Computed values

r²SCAN+rVV10 predicts that polar orthorhombic (Pca21) ZrO2 with La on 3.12% of the cation sites and Cl on 1.56% of the anion sites (zero stress, single Zr31LaO63Cl SQS cell, homogeneous polarization switching with polar and spacer layers interchanged) (remark: not checked against measurements) has a relative energy of the reversed state (initial state = 0, dopants not redistributed) of 32.2 meV per formula unit and a spontaneous polarization Ps (half the switched charge along c) of 48.5 μC cm⁻².
HSE06 on r²SCAN geometries predicts that an O atom (bonded to 3 In and 1 Zn; 3.93 Å from the defect) at an O vacancy with one H 3.6 Å away (charge -1; as H on metal; the missing O was bonded to 1 In and 3 Zn; the metals nearest to the vacant site are In at 2.0 Å, Zn at 2.1 Å, In at 2.4 Å, In at 2.6 Å and Zn at 3.1 Å) in amorphous indium zinc oxide with an atomic In:Zn ratio of 1:1 (remark: such values missed their lab check; a learned potential made the glass; it may ionize in a larger cell; metals trap two of the electrons, and in HSE06 such forms are almost never as stable as charge +1) has an oxygen-17 quadrupolar coupling C_Q of -1.95 MHz.
HSE06 on r²SCAN geometries predicts that an H atom (neighbours In at 1.78 Å (which has 5 O), Zn at 1.86 Å (4 O); nearest O at 2.67 and 2.82 Å) at an O vacancy holding one H (charge -1; as H on metal; the missing O was bonded to 1 In, 1 Ga and 1 Zn; nearest metals Zn at 1.7 Å, In at 2.0 Å, Ga at 2.6 Å, Ga at 3.4 Å and Ga at 3.6 Å) in amorphous phase of InGaZnO4 (3 K/ps quench) (remark: such values missed their lab check, which had only other elements; a learned potential made the glass; metals trap two of the electrons, and in HSE06 such forms are almost never as stable as charge +1) has a quadrupolar coupling C_Q(²H) of 0.064 MHz and an asymmetry parameter η of the electric field gradient tensor of 0.20.
rev-vdW-DF2 gives CH3CH2CH2CH3* dissociation to CH3CH2CH2CH2* + H* over Si-terminated TiSi(210) (lattice constants b < c < a) a r(C···H) of the scissile bond in the transition structure of 1.71 angstrom, a ν‡ (magnitude of the imaginary frequency, fixed slab) of 920 1/cm, a net Bader charge on the adsorbate in the activated complex of -0.60 e and a ZPVE correction to the forward barrier height of -0.20 eV.
HSE06 gives a nearest-neighbor N_O–Li_i pair in monoclinic HfO2 (space group P21/c, no. 14) (charge +1, spin 1/2, on the O site with 3 Hf at a mean 2.08 Å, about C1 symmetry, nucleus: O with 3 Hf at 2.07 to 2.15 Å and 1 Li at 2.27 Å, 2.67 Å from the atom with the most spin) (remark: this charge is never the stable one) a Fermi contact hyperfine coupling a_iso of ¹⁷O of -14.4 MHz, an A_dip(¹⁷O) (A∥ = A_iso + 2A_dip) of -6.49 MHz, an e²qQ/h for ¹⁷O of -1.24 MHz, a ηQ of 0.30, a net spin within the atom's Voronoi cell of 0.038 electrons and a spin-up minus spin-down s occupation in the atom's PAW sphere of 0.002 electrons.
r²SCAN+rVV10 gives a short-circuited W(110)/Hf0.5Zr0.5O2(001)/W(110) capacitor with a polar Pca2_1 film (8 cation planes thick, ordered alloy, bcc W strained to fit the film, abrupt single-domain model, polarization counted from cubic fluorite, with Hf in place of all the outermost cations at its top interface, polarized toward the top interface) (remark: not checked against measurements) a top-contact Schottky barrier for electrons minus that of the stoichiometric contact of -0.05 eV.
HSE06 predicts that Mo_Ti in tetragonal SrTiO3 (space group I4/mcm, no. 140) (spin magnetic moments of 0 and 1 μB in charge states +2 and +1, respectively) (remark: depends on the cell's size; may include a distortion of the host itself; such energies were too low in their lab check) has a vertical absorption energy for exciting an electron from the defect at charge +1 to the conduction band of 1.82 eV and an Eem^vert (h⁺ capture, initial q = +1) of 1.54 eV.
binary-encounter-Bethe (BEB) theory on Hartree-Fock orbitals with an ωB97M-V threshold gives gaseous Sc(NH2)(OiPr)2 (name: amidodiisopropoxoscandium) (remark: not checked against measurements) a ⟨σ_ion v⟩ for Maxwellian electrons at kT_e = 2 eV of 4.6e-16 m³/s, a ⟨σ_ion v⟩ for Maxwellian electrons at kT_e = 3 eV of 3.9e-15 m³/s, a ⟨σ_ion v⟩ for Maxwellian electrons at kT_e = 5 eV of 2.8e-14 m³/s and a ⟨σ_ion v⟩ for Maxwellian electrons at kT_e = 10 eV of 1.5e-13 m³/s.